First-principles data

When ilmenite CdTiO3 in R-3 is calculated with PBE, the D_calc is 5.68 g/cc, the ΔE vs. competing phases is -32 meV per atom and the energy of cohesion is 5.35 eV/atom. In the lab, it shows a density of 5.8 g/cm³ (ilmenite). When Au2I5Br in P1 is calculated with r2SCAN+rVV10, the D_calc is 6.39 g/cc, the ΔE vs. competing phases is 14 meV per atom and the energy of cohesion is 2.07 eV/atom. We ran r²SCAN on hexagonal Sc2Mn3Os in P6_3/mmc and found that its D_calc is 7.61 g/cc, its ΔE vs. competing phases is -26 meV per atom, its energy of cohesion is 4.60 eV/atom and its DOS at EF is 1.13 per eV per atom. When cubic beryllium carbonate (BeCO3) in P2_13 is calculated with r²SCAN, the D_calc is 1.48 g/cc, the ΔE vs. competing phases is 146 meV per atom and the energy of cohesion is 5.90 eV/atom. When hexagonal Li3PtPb in P-6 is calculated with r²SCAN, the D_calc is 7.55 g/cc, the ΔE vs. competing phases is 219 meV per atom, the energy of cohesion is 2.92 eV/atom and the DOS at EF is 0.32 per eV per atom. We ran PBE on rhombohedral sodium orthothioborate (Na3BS3) in R-3c and found that its D_calc is 1.83 g/cc, its ΔE vs. competing phases is 70 meV per atom and its energy of cohesion is 3.56 eV/atom. When LuAlO3 in Cmcm is calculated with PBE, the D_calc is 8.21 g/cc, the ΔE vs. competing phases is 117 meV per atom and the energy of cohesion is 6.56 eV/atom. Experimentally, LuAlO3 (perovskite, Pnma) has a density of 8.3 g/cm³ (single crystal, Ce-activated). When AlHTe in I-4 is calculated with r²SCAN, the D_calc is 3.38 g/cc, the ΔE vs. competing phases is 103 meV per atom and the energy of cohesion is 2.97 eV/atom. We ran r2SCAN+rVV10 on orthorhombic CsNaSnSeS in Pnma and found that its D_calc is 4.06 g/cc and its energy of cohesion is 3.30 eV/atom. We ran r²SCAN on rhombohedral NaPd2H2 in R-3m and found that its D_calc is 7.10 g/cc, its energy of cohesion is 2.99 eV/atom and its DOS at EF is 0.218 per eV per atom. We ran r2SCAN+U on orthorhombic manganic fluoride (MnF3) in C222_1 and found that its D_calc is 3.96 g/cc and its ΔE vs. competing phases is 30 meV per atom. Experimentally, MnF3 (triclinic, distorted rhombohedral, P-1) has a density of 3.66 g/cm³ (powder, X-ray diffraction). We ran r²SCAN on orthorhombic neodymium manganite and found that its D_calc is 6.97 g/cc, its ΔE vs. competing phases is -56 meV per atom and its DOS at EF is 0.10 per eV per atom. When tilasite (CaMg(AsO4)F) is calculated with r²SCAN, the D_calc is 3.80 g/cc, the ΔE vs. competing phases is -30 meV per atom and the energy of cohesion is 5.09 eV/atom. As measured, it has a density of 3.77 g/cm³ (tilasite, single crystal). We ran r²SCAN on orthorhombic Ca2U2N5 in Cmcm and found that its D_calc is 7.32 g/cc and its energy of cohesion is 5.75 eV/atom. We ran r²SCAN on monoclinic SrLu2GeO6 in P2_1 and found that its D_calc is 8.27 g/cc, its ΔE vs. competing phases is 113 meV per atom and its energy of cohesion is 6.25 eV/atom. We ran PBE on Ba2SrAu2Pb in P-3m1 and found that its D_calc is 7.86 g/cc, its ΔE vs. competing phases is 58 meV per atom, its energy of cohesion is 3.05 eV/atom and its DOS at EF is 0.35 per eV per atom. When orthorhombic MgFeRhS4 in Imma is calculated with r²SCAN, the D_calc is 4.05 g/cc, the ΔE vs. competing phases is 69 meV per atom and the energy of cohesion is 4.20 eV/atom. When monoclinic Cu5Ni2O7 in C2/m is calculated with r²SCAN, the D_calc is 6.60 g/cc, the ΔE vs. competing phases is 48 meV per atom and the energy of cohesion is 4.31 eV/atom. When Cs2AgCrCl6 in Fm-3m is calculated with r2SCAN+rVV10, the D_calc is 4.07 g/cc, the ΔE vs. competing phases is -14 meV per atom and the energy of cohesion is 3.43 eV/atom. We ran r2SCAN+rVV10 on cubic ZrBe13 in Fm-3c and found that its D_calc is 2.78 g/cc, its ΔE vs. competing phases is -31 meV per atom, its energy of cohesion is 4.25 eV/atom and its DOS at EF is 0.19 per eV per atom. As measured, ZrBe13 (Fm-3c) has a density of 2.72 g/cm³ (cubic, theoretical density). We ran optB86b-vdW on Pt2Te3 in R-3c (no spin) and found that its D_calc is 10.23 g/cc and its DOS at EF is 0.41 per eV per atom. We ran r²SCAN on L21 Ru2FeSn and found that its D_calc is 10.58 g/cc, its ΔE vs. competing phases is -41 meV per atom, its energy of cohesion is 5.23 eV/atom and its DOS at EF is 0.47 per eV per atom. When tetragonal KH4Cl5 in I4_1md is calculated with r2SCAN+rVV10, the D_calc is 1.55 g/cc and the energy of cohesion is 2.63 eV/atom. When K2Ra2V3F12 in R-3m is calculated with r2SCAN+rVV10, the D_calc is 5.48 g/cc, the ΔE vs. competing phases is -6 meV per atom and the energy of cohesion is 5.05 eV/atom. We ran vdW-DF-cx on rhombohedral AgInP2Se6 in R3 and found that its D_calc is 5.28 g/cc. We ran r2SCAN+rVV10 on orthorhombic NbO2I in Pnma and found that its D_calc is 5.42 g/cc, its ΔE vs. competing phases is -20 meV per atom and its energy of cohesion is 5.71 eV/atom. We ran r2SCAN+rVV10 on Bi2TiO5 in I4mm and found that its D_calc is 6.76 g/cc and its energy of cohesion is 4.98 eV/atom. When tetragonal ReCoIr6 in P4/nmm is calculated with r²SCAN, the D_calc is 20.84 g/cc, the ΔE vs. competing phases is 7 meV per atom, the energy of cohesion is 6.94 eV/atom and the DOS at EF is 0.85 per eV per atom. When LiNi3H4 in Pm-3n is calculated with r²SCAN, the D_calc is 5.80 g/cc, the energy of cohesion is 3.17 eV/atom and the DOS at EF is 0.266 per eV per atom. We ran PBE on CdPtF6 in R-3 and found that its D_calc is 5.81 g/cc, its ΔE vs. competing phases is -100 meV per atom and its energy of cohesion is 3.35 eV/atom. Measurements on it find a density of 6.28 g/cm³ (LiSbF6 type, powder). We ran r2SCAN+U+rVV10 on monoclinic Fe2(OH)2F4·3H2O in C2 and found that its D_calc is 2.69 g/cc and its ΔE vs. competing phases is 24 meV per atom. We ran r²SCAN on trigonal Rb2Ga4O7 in P-31m and found that its D_calc is 5.80 g/cc and its energy of cohesion is 4.50 eV/atom.